First-principles data

Within DFT (r2SCAN), Sr<sub>2</sub>NF (No. 227) (absolute temperature 300 K) is found to have a cutoff frequency for 50% of the phonon heat transport of 41 1/cm and a cutoff frequency for 90% of the phonon heat transport of 181 1/cm.

SrPtIrO<sub>6</sub> (No. 149) was studied in DFT (r2SCAN), where its mean onsite force constant of the strontium atoms equals 91 N/m, its mean onsite force constant of the platinum atoms equals 654 N/m, its mean onsite force constant of the iridium atoms equals 714 N/m and its mean onsite force constant of the oxygen atoms equals 227 N/m.

Holes in Tl<sub>4</sub>O<sub>3</sub> (No. 11) was studied in HSE06 + spin-orbit coupling, where its maximum power factor divided by relaxation time at 300 K with a Seebeck coefficient magnitude of at least 100 μV/K equals 11 ×10¹⁰ W/(m K² s).

ZnWN<sub>2</sub> (No. 186) (absolute temperature 600 K) was studied in DFT (r2SCAN), where its cutoff frequency for 50% of the phonon heat transport equals 134 1/cm and its cutoff frequency for 90% of the phonon heat transport equals 211 1/cm.

Holes in InGaSnF<sub>6</sub> (No. 156) was studied in HSE06 + spin-orbit coupling, where its thermoelectric power (TEP) at 900 K with doping of 1e+18 per cubic centimetre equals 816 uV/K, its thermoelectric power (TEP) at 900 K with doping of 1e+19 per cubic centimetre equals 618 uV/K, its thermoelectric power (TEP) at 900 K with doping of 1e+20 per cubic centimetre equals 419 uV/K and its thermoelectric power (TEP) at 900 K with doping of 1e+21 per cubic centimetre equals 219 uV/K.

Ba<sub>2</sub>LaInS<sub>5</sub> (No. 36) was studied in r2SCAN and r2SCAN+rVV10 (remark: signs depend on the cell's orientation), where its electronic contribution to the Pockels coefficient r<sub>23</sub> equals -0.31 pm/V, its electronic contribution to the Pockels coefficient r<sub>51</sub> equals 1.36 pm/V, its electronic contribution to the Pockels coefficient r<sub>13</sub> equals 1.27 pm/V, its electronic contribution to the Pockels coefficient r<sub>33</sub> equals -0.39 pm/V and its electronic contribution to the Pockels coefficient r<sub>42</sub> equals -0.32 pm/V.

Ag2CdSnTe4 (I-42m) (at 300 K) was studied in r2SCAN+rVV10, where its cubic anharmonic force as a percentage of the harmonic force at classical thermal displacements equals 24, its % of heat-carrying phonon scattering from 4ph processes equals 36 and its tunnelling contribution as a percentage of thermal conductivity equals 10.

ordered WSe<sub>0.5</sub>S<sub>1.5</sub> (No. 187) was studied in r2SCAN+rVV10 and r2SCAN, where its peak center of the strongest Raman line equals 352 1/cm, its area percentage of the strongest Raman peak equals 33, its absolute Raman efficiency of the dominant peak equals 1400 ×10⁻⁹ per cm per sr, its differential Raman cross section per unit volume summed over all lines equals 4300 ×10⁻⁹ per cm per sr and its average high-frequency dielectric constant ε<sub>∞</sub> equals 11.00.

Within DFT (r2SCAN), CaMg2ZnF8 (Cmmm) (at 600 K) is found to have an a-axis lattice thermal conductivity of a single 100 nm grain of 3.1 W m-1 K-1, a b-axis lattice thermal conductivity of a single 100 nm grain of 2.3 W m-1 K-1 and a lattice thermal conductivity along the c axis within a single 100 nm grain of 3.6 W m-1 K-1.

Within r2SCAN + spin-orbit coupling, holes in LiCl·H<sub>2</sub>O (No. 63) is found to have a thermoelectric power (TEP) at 600 K with doping of 1e+18 per cubic centimetre of 834 uV/K, a thermoelectric power (TEP) at 600 K with doping of 1e+19 per cubic centimetre of 635 uV/K, a thermoelectric power (TEP) at 600 K with doping of 1e+20 per cubic centimetre of 438 uV/K and a thermoelectric power (TEP) at 600 K with doping of 1e+21 per cubic centimetre of 245 uV/K.

Within r2SCAN+rVV10, Rb<sub>6</sub>H<sub>5</sub>Cl (No. 12) is found to have a specific isochoric heat capacity c<sub>v</sub> at T = 298 K of 0.440 J g⁻¹ K⁻¹.

Within DFT (r2SCAN), Fe5Al8 (I-43m) (at 600 K) is found to have a cubic anharmonic force as a percentage of the harmonic force at classical thermal displacements of 21, a % of heat-carrying phonon scattering from 4ph processes of 14 and a tunnelling contribution as a percentage of thermal conductivity of 60.